First-principles data

DFT (r2SCAN) run on copper aluminum diselenide(101) surface (space group P4_2/m), 4.2 Å thick film finished: average nearest-neighbor distance = 2.252 Å, geometric slab thickness excluding atomic radii = 2.767 Å, shortest interatomic distance = 2.226 Å
hybrid DFT (HSE06) run on Sr3CaCu2Sb2 (space group P-4m2) finished: calculated band-gap energy = 0.39 eV
HSE12s run on TaIr(001) surface (space group Pmma), 14.4 Å thick film finished: work function Φ = 4.53 eV
DFT (LDA) run on fluorite calcium fluoride, Ru at the Ca position (Ru_{Ca}), site fraction 1/8 (remark: doubtful) finished: calculated largest energy gap near the Fermi level = 1.940 eV [observed: undoped CaF2 (Fm-3m): band gap = 12.1 eV (bulk)]
DFT (r2SCAN) run on Ir2PtCuAl8 (space group P422) finished: density of states within about 0.4 eV of the Fermi energy = 0.386 states/eV per atom
r²SCAN+rVV10+SOC run on SrRhZn (space group P4/nmm), (100) surface, 9.0 Å film finished: calculated band-gap energy = 0.00 eV
r²SCAN+D3(BJ)-ATM run on YHOS (space group P21/m), (010) surface, 3.9 Å film finished: ionization energy = 5.30 eV
HSE03 run on ZrTaSi (space group I4/mmm), (001) surface, 21.9 Å film finished: work function Φ = 3.05 eV